Simulation summary

Formula, Symmetry, Case, Theory, Remark, Result
C, -, "two-dimensional (2D) nanosheet, 2L, parallel orientation, C eclipsing C", LDA, doubtful, work function Φ 4.50 eV
Ti4Si2PbGe, "Pmmm, No. 47", "m/n superlattice, m = 1, n = 1", r2SCAN, doubtful: the cell's symmetry or starting geometry may have kept it from a lower structure, electronic density of states near the Fermi level (within about 0.4 eV) 0.608 states/eV per atom